First-principles data

1. strontium interstitial in hydrogenated SiCN glass, 39 at.% hydrogen, charge state 0, averaged over the lowest-energy site in each cell: r²SCAN (remark: the glass is a bond-switching model) q_Bader(Sr) 1.58 e, total spin moment of the cell 0 Bohr magnetons
2. lone Sr atom on free-standing graphene with a six-atom hole made by deleting a single ring, relaxed adsorption geometry: r2SCAN+rVV10 q_Bader(Sr) 1.57 e, Hirshfeld spin population of Sr, N↑ − N↓ 0.07 Bohr magnetons, total spin moment of the cell 1.04 Bohr magnetons, d_min(Sr–C) 2.76 Å